* glassy InGaZnO$_{4}$, O atom (bonded to 1 In, 1 Ga and 2 Zn; to 1 Ga and 2 Zn without the defect; 3.64 Å from the defect) at an O vacancy holding one H (charge -1; as H on metal; the missing O was bonded to 3 In and 1 Zn; nearest metals Zn at 1.7 Å, In at 2.0 Å, In at 2.3 Å, In at 2.3 Å and Zn at 3.0 Å): r²SCAN (remark: such values missed their lab check; a learned potential made the glass; it may ionize in a larger cell; metals trap two of the electrons, and in HSE06 such forms are almost never as stable as charge +1; the sign means little, as η is near 1) oxygen-17 quadrupolar coupling C_Q 1.41 MHz, asymmetry parameter of the nuclear quadrupole interaction 0.91